DFT results

gaseous GaCl2(NH3), name: amminedichlorogallium
functional: binary-encounter-Bethe (BEB) theory on Hartree-Fock orbitals with an ωB97M-V threshold
remark: not checked against measurements
electron-impact ionization rate constant (Maxwellian EEDF, T$_{e}$ = 2 eV): 4.5e-16 m³/s
electron-impact ionization rate constant (Maxwellian EEDF, T$_{e}$ = 3 eV): 3.2e-15 m³/s
electron-impact ionization rate constant (Maxwellian EEDF, T$_{e}$ = 5 eV): 1.9e-14 m³/s
electron-impact ionization rate constant (Maxwellian EEDF, T$_{e}$ = 10 eV): 9.1e-14 m³/s

gaseous In(SH)2, name: bis(sulfanyl)indium
functional: binary-encounter-Bethe (BEB) theory on Hartree-Fock orbitals with an ωB97M-V threshold
remark: not checked against measurements
electron-impact ionization rate constant (Maxwellian EEDF, T$_{e}$ = 2 eV): 6.6e-16 m³/s
electron-impact ionization rate constant (Maxwellian EEDF, T$_{e}$ = 3 eV): 4.4e-15 m³/s
electron-impact ionization rate constant (Maxwellian EEDF, T$_{e}$ = 5 eV): 2.4e-14 m³/s
electron-impact ionization rate constant (Maxwellian EEDF, T$_{e}$ = 10 eV): 1e-13 m³/s

gaseous AlBr, name: aluminium monobromide
functional: binary-encounter-Bethe (BEB) theory on Hartree-Fock orbitals with an ωB97M-V threshold
remark: not checked against measurements
electron-impact ionization rate constant (Maxwellian EEDF, T$_{e}$ = 2 eV): 4.8e-16 m³/s
electron-impact ionization rate constant (Maxwellian EEDF, T$_{e}$ = 3 eV): 3.3e-15 m³/s
electron-impact ionization rate constant (Maxwellian EEDF, T$_{e}$ = 5 eV): 1.8e-14 m³/s
electron-impact ionization rate constant (Maxwellian EEDF, T$_{e}$ = 10 eV): 7.3e-14 m³/s

gaseous Ti(NEt2), name: (diethylamido)titanium
functional: binary-encounter-Bethe (BEB) theory on Hartree-Fock orbitals with an ωB97M-V threshold
remark: not checked against measurements; its ionization threshold is unsure; Hartree-Fock's electronic state may differ from DFT's; a ground state's spin is unsure
electron-impact ionization rate constant (Maxwellian EEDF, T$_{e}$ = 2 eV): 2.6e-15 m³/s
electron-impact ionization rate constant (Maxwellian EEDF, T$_{e}$ = 3 eV): 1e-14 m³/s
electron-impact ionization rate constant (Maxwellian EEDF, T$_{e}$ = 5 eV): 4e-14 m³/s
electron-impact ionization rate constant (Maxwellian EEDF, T$_{e}$ = 10 eV): 1.5e-13 m³/s

gaseous Ta(NtBu)(NMe2)3, name: (tert-butylimido)tris(dimethylamido)tantalum
functional: binary-encounter-Bethe (BEB) theory on Hartree-Fock orbitals with an ωB97M-V threshold
remark: not checked against measurements; Hartree-Fock's electronic state may differ from DFT's
electron-impact ionization rate constant (Maxwellian EEDF, T$_{e}$ = 2 eV): 1.3e-15 m³/s
electron-impact ionization rate constant (Maxwellian EEDF, T$_{e}$ = 3 eV): 8.6e-15 m³/s
electron-impact ionization rate constant (Maxwellian EEDF, T$_{e}$ = 5 eV): 5.2e-14 m³/s
electron-impact ionization rate constant (Maxwellian EEDF, T$_{e}$ = 10 eV): 2.7e-13 m³/s

gaseous AlH2Cl, name: chlorodihydridoaluminium
functional: binary-encounter-Bethe (BEB) theory on Hartree-Fock orbitals with an ωB97M-V threshold
remark: not checked against measurements
electron-impact ionization rate constant (Maxwellian EEDF, T$_{e}$ = 2 eV): 1.3e-16 m³/s
electron-impact ionization rate constant (Maxwellian EEDF, T$_{e}$ = 3 eV): 1.3e-15 m³/s
electron-impact ionization rate constant (Maxwellian EEDF, T$_{e}$ = 5 eV): 9.8e-15 m³/s
electron-impact ionization rate constant (Maxwellian EEDF, T$_{e}$ = 10 eV): 5.2e-14 m³/s

gaseous WO2(OiPr)2, name: diisopropoxodioxotungsten
functional: binary-encounter-Bethe (BEB) theory on Hartree-Fock orbitals with an ωB97M-V threshold
remark: not checked against measurements; Hartree-Fock's electronic state may differ from DFT's
electron-impact ionization rate constant (Maxwellian EEDF, T$_{e}$ = 2 eV): 2.5e-16 m³/s
electron-impact ionization rate constant (Maxwellian EEDF, T$_{e}$ = 3 eV): 2.6e-15 m³/s
electron-impact ionization rate constant (Maxwellian EEDF, T$_{e}$ = 5 eV): 2.1e-14 m³/s
electron-impact ionization rate constant (Maxwellian EEDF, T$_{e}$ = 10 eV): 1.3e-13 m³/s

gaseous SiF2ClI, name: chlorodifluoroiodosilane
functional: binary-encounter-Bethe (BEB) theory on Hartree-Fock orbitals with an ωB97M-V threshold
remark: not checked against measurements
electron-impact ionization rate constant (Maxwellian EEDF, T$_{e}$ = 2 eV): 2.9e-16 m³/s
electron-impact ionization rate constant (Maxwellian EEDF, T$_{e}$ = 3 eV): 2.4e-15 m³/s
electron-impact ionization rate constant (Maxwellian EEDF, T$_{e}$ = 5 eV): 1.5e-14 m³/s
electron-impact ionization rate constant (Maxwellian EEDF, T$_{e}$ = 10 eV): 7.9e-14 m³/s

gaseous MoSCl2, name: dichlorosulfidomolybdenum
functional: binary-encounter-Bethe (BEB) theory on Hartree-Fock orbitals with an ωB97M-V threshold
remark: not checked against measurements; Hartree-Fock's electronic state may differ from DFT's
electron-impact ionization rate constant (Maxwellian EEDF, T$_{e}$ = 2 eV): 2.7e-16 m³/s
electron-impact ionization rate constant (Maxwellian EEDF, T$_{e}$ = 3 eV): 2.5e-15 m³/s
electron-impact ionization rate constant (Maxwellian EEDF, T$_{e}$ = 5 eV): 1.8e-14 m³/s
electron-impact ionization rate constant (Maxwellian EEDF, T$_{e}$ = 10 eV): 9.5e-14 m³/s

gaseous GaHEt, name: ethylhydridogallium
functional: binary-encounter-Bethe (BEB) theory on Hartree-Fock orbitals with an ωB97M-V threshold
remark: not checked against measurements
electron-impact ionization rate constant (Maxwellian EEDF, T$_{e}$ = 2 eV): 6.1e-16 m³/s
electron-impact ionization rate constant (Maxwellian EEDF, T$_{e}$ = 3 eV): 3.3e-15 m³/s
electron-impact ionization rate constant (Maxwellian EEDF, T$_{e}$ = 5 eV): 1.7e-14 m³/s
electron-impact ionization rate constant (Maxwellian EEDF, T$_{e}$ = 10 eV): 7.4e-14 m³/s

gaseous Zr(NH2), name: amidozirconium
functional: binary-encounter-Bethe (BEB) theory on Hartree-Fock orbitals with an ωB97M-V threshold
remark: not checked against measurements; Hartree-Fock's electronic state may differ from DFT's; a ground state's spin is unsure
electron-impact ionization rate constant (Maxwellian EEDF, T$_{e}$ = 2 eV): 2.7e-15 m³/s
electron-impact ionization rate constant (Maxwellian EEDF, T$_{e}$ = 3 eV): 1e-14 m³/s
electron-impact ionization rate constant (Maxwellian EEDF, T$_{e}$ = 5 eV): 3.6e-14 m³/s
electron-impact ionization rate constant (Maxwellian EEDF, T$_{e}$ = 10 eV): 1.1e-13 m³/s

gaseous IrCp(C4H6), name: (butadiene)(cyclopentadienyl)iridium
functional: binary-encounter-Bethe (BEB) theory on Hartree-Fock orbitals with an ωB97M-V threshold
remark: not checked against measurements; Hartree-Fock's electronic state may differ from DFT's
electron-impact ionization rate constant (Maxwellian EEDF, T$_{e}$ = 2 eV): 1.3e-15 m³/s
electron-impact ionization rate constant (Maxwellian EEDF, T$_{e}$ = 3 eV): 8e-15 m³/s
electron-impact ionization rate constant (Maxwellian EEDF, T$_{e}$ = 5 eV): 4.3e-14 m³/s
electron-impact ionization rate constant (Maxwellian EEDF, T$_{e}$ = 10 eV): 2e-13 m³/s

gaseous Co(acac), name: (acetylacetonato)cobalt
functional: binary-encounter-Bethe (BEB) theory on Hartree-Fock orbitals with an ωB97M-V threshold
remark: not checked against measurements; Hartree-Fock's electronic state may differ from DFT's
electron-impact ionization rate constant (Maxwellian EEDF, T$_{e}$ = 2 eV): 1e-15 m³/s
electron-impact ionization rate constant (Maxwellian EEDF, T$_{e}$ = 3 eV): 4.9e-15 m³/s
electron-impact ionization rate constant (Maxwellian EEDF, T$_{e}$ = 5 eV): 2.3e-14 m³/s
electron-impact ionization rate constant (Maxwellian EEDF, T$_{e}$ = 10 eV): 1.1e-13 m³/s

gaseous SiEtCl2, name: dichloro(ethyl)silicon
functional: binary-encounter-Bethe (BEB) theory on Hartree-Fock orbitals with an ωB97M-V threshold
remark: not checked against measurements
electron-impact ionization rate constant (Maxwellian EEDF, T$_{e}$ = 2 eV): 3.8e-16 m³/s
electron-impact ionization rate constant (Maxwellian EEDF, T$_{e}$ = 3 eV): 2.8e-15 m³/s
electron-impact ionization rate constant (Maxwellian EEDF, T$_{e}$ = 5 eV): 1.9e-14 m³/s
electron-impact ionization rate constant (Maxwellian EEDF, T$_{e}$ = 10 eV): 9.9e-14 m³/s

gaseous CrF5, name: chromium pentafluoride
functional: binary-encounter-Bethe (BEB) theory on Hartree-Fock orbitals with an ωB97M-V threshold
remark: not checked against measurements; Hartree-Fock's electronic state may differ from DFT's
electron-impact ionization rate constant (Maxwellian EEDF, T$_{e}$ = 2 eV): 1.2e-17 m³/s
electron-impact ionization rate constant (Maxwellian EEDF, T$_{e}$ = 3 eV): 2.1e-16 m³/s
electron-impact ionization rate constant (Maxwellian EEDF, T$_{e}$ = 5 eV): 2.7e-15 m³/s
electron-impact ionization rate constant (Maxwellian EEDF, T$_{e}$ = 10 eV): 2.5e-14 m³/s

gaseous Al(iBu)3, name: triisobutylaluminium (TIBA)
functional: binary-encounter-Bethe (BEB) theory on Hartree-Fock orbitals with an ωB97M-V threshold
remark: not checked against measurements
electron-impact ionization rate constant (Maxwellian EEDF, T$_{e}$ = 2 eV): 8.2e-16 m³/s
electron-impact ionization rate constant (Maxwellian EEDF, T$_{e}$ = 3 eV): 6.5e-15 m³/s
electron-impact ionization rate constant (Maxwellian EEDF, T$_{e}$ = 5 eV): 4.4e-14 m³/s
electron-impact ionization rate constant (Maxwellian EEDF, T$_{e}$ = 10 eV): 2.4e-13 m³/s

gaseous GeCl2(OiPr), name: dichloro(isopropoxo)germanium
functional: binary-encounter-Bethe (BEB) theory on Hartree-Fock orbitals with an ωB97M-V threshold
remark: not checked against measurements
electron-impact ionization rate constant (Maxwellian EEDF, T$_{e}$ = 2 eV): 2.8e-16 m³/s
electron-impact ionization rate constant (Maxwellian EEDF, T$_{e}$ = 3 eV): 2.6e-15 m³/s
electron-impact ionization rate constant (Maxwellian EEDF, T$_{e}$ = 5 eV): 1.9e-14 m³/s
electron-impact ionization rate constant (Maxwellian EEDF, T$_{e}$ = 10 eV): 1.1e-13 m³/s

gaseous P(vinyl), name: vinylphosphorus
functional: binary-encounter-Bethe (BEB) theory on Hartree-Fock orbitals with an ωB97M-V threshold
remark: not checked against measurements
electron-impact ionization rate constant (Maxwellian EEDF, T$_{e}$ = 2 eV): 3.6e-16 m³/s
electron-impact ionization rate constant (Maxwellian EEDF, T$_{e}$ = 3 eV): 2.6e-15 m³/s
electron-impact ionization rate constant (Maxwellian EEDF, T$_{e}$ = 5 eV): 1.5e-14 m³/s
electron-impact ionization rate constant (Maxwellian EEDF, T$_{e}$ = 10 eV): 6.7e-14 m³/s

gaseous HfCp, name: (cyclopentadienyl)hafnium
functional: binary-encounter-Bethe (BEB) theory on Hartree-Fock orbitals with an ωB97M-V threshold
remark: not checked against measurements; its ionization threshold is unsure; Hartree-Fock's electronic state may differ from DFT's
electron-impact ionization rate constant (Maxwellian EEDF, T$_{e}$ = 2 eV): 3.2e-15 m³/s
electron-impact ionization rate constant (Maxwellian EEDF, T$_{e}$ = 3 eV): 1.3e-14 m³/s
electron-impact ionization rate constant (Maxwellian EEDF, T$_{e}$ = 5 eV): 4.8e-14 m³/s
electron-impact ionization rate constant (Maxwellian EEDF, T$_{e}$ = 10 eV): 1.6e-13 m³/s

gaseous WHCl3, name: trichlorohydridotungsten
functional: binary-encounter-Bethe (BEB) theory on Hartree-Fock orbitals with an ωB97M-V threshold
remark: not checked against measurements; Hartree-Fock's electronic state may differ from DFT's
electron-impact ionization rate constant (Maxwellian EEDF, T$_{e}$ = 2 eV): 3.6e-16 m³/s
electron-impact ionization rate constant (Maxwellian EEDF, T$_{e}$ = 3 eV): 2.7e-15 m³/s
electron-impact ionization rate constant (Maxwellian EEDF, T$_{e}$ = 5 eV): 1.8e-14 m³/s
electron-impact ionization rate constant (Maxwellian EEDF, T$_{e}$ = 10 eV): 9.7e-14 m³/s

gaseous Ga(SiCl3)Cl2, name: dichloro(trichlorosilyl)gallium
functional: binary-encounter-Bethe (BEB) theory on Hartree-Fock orbitals with an ωB97M-V threshold
remark: not checked against measurements
electron-impact ionization rate constant (Maxwellian EEDF, T$_{e}$ = 2 eV): 2.5e-16 m³/s
electron-impact ionization rate constant (Maxwellian EEDF, T$_{e}$ = 3 eV): 2.7e-15 m³/s
electron-impact ionization rate constant (Maxwellian EEDF, T$_{e}$ = 5 eV): 2.2e-14 m³/s
electron-impact ionization rate constant (Maxwellian EEDF, T$_{e}$ = 10 eV): 1.3e-13 m³/s

gaseous HfCl(OMe)2, name: chlorodimethoxohafnium
functional: binary-encounter-Bethe (BEB) theory on Hartree-Fock orbitals with an ωB97M-V threshold
remark: not checked against measurements; Hartree-Fock's electronic state may differ from DFT's
electron-impact ionization rate constant (Maxwellian EEDF, T$_{e}$ = 2 eV): 8e-16 m³/s
electron-impact ionization rate constant (Maxwellian EEDF, T$_{e}$ = 3 eV): 4.4e-15 m³/s
electron-impact ionization rate constant (Maxwellian EEDF, T$_{e}$ = 5 eV): 2.3e-14 m³/s
electron-impact ionization rate constant (Maxwellian EEDF, T$_{e}$ = 10 eV): 1.1e-13 m³/s

gaseous ReO3(NH2), name: amidotrioxorhenium
functional: binary-encounter-Bethe (BEB) theory on Hartree-Fock orbitals with an ωB97M-V threshold
remark: not checked against measurements; Hartree-Fock's electronic state may differ from DFT's
electron-impact ionization rate constant (Maxwellian EEDF, T$_{e}$ = 2 eV): 7.2e-17 m³/s
electron-impact ionization rate constant (Maxwellian EEDF, T$_{e}$ = 3 eV): 8.3e-16 m³/s
electron-impact ionization rate constant (Maxwellian EEDF, T$_{e}$ = 5 eV): 7.3e-15 m³/s
electron-impact ionization rate constant (Maxwellian EEDF, T$_{e}$ = 10 eV): 4.9e-14 m³/s

gaseous InFI, name: fluoroiodoindium
functional: binary-encounter-Bethe (BEB) theory on Hartree-Fock orbitals with an ωB97M-V threshold
remark: not checked against measurements
electron-impact ionization rate constant (Maxwellian EEDF, T$_{e}$ = 2 eV): 4.2e-16 m³/s
electron-impact ionization rate constant (Maxwellian EEDF, T$_{e}$ = 3 eV): 3e-15 m³/s
electron-impact ionization rate constant (Maxwellian EEDF, T$_{e}$ = 5 eV): 1.7e-14 m³/s
electron-impact ionization rate constant (Maxwellian EEDF, T$_{e}$ = 10 eV): 7.7e-14 m³/s